Computed values

- hexagonal Mg2NiSi(11-20) surface (P63/mmc, No. 194): PET-MAD, on structures that it relaxed and DFT didn't (remark: on (11−20), nearest to Ni) MLIP activation barrier Ea for dissociation of adsorbed H2 at MLIP-optimized geometries 0.03 eV, MLIP transition-state energy for H2 dissociation on MLIP-relaxed structures -0.23 eV, MLIP energy of adjacent coadsorbed H2 fragments (MLIP-relaxed structures) -0.85 eV